Computed values

amorphous InGaZnO$_4$ with a low mass density of 5.53 g cm⁻³, In atom (bonded to 5 O; to 6 O without the defect; 2.41 Å from the defect) at an O vacancy (charge 0; the missing O was bonded to 3 In and 1 Ga; nearest metals In at 1.7 Å, Ga at 1.8 Å, In at 2.4 Å, In at 2.6 Å and Zn at 3.3 Å) | LAK on r2SCAN geometries (remark: such values missed their lab check, which had only other elements; a learned potential made the glass) | ¹¹⁵In C_Q -198 MHz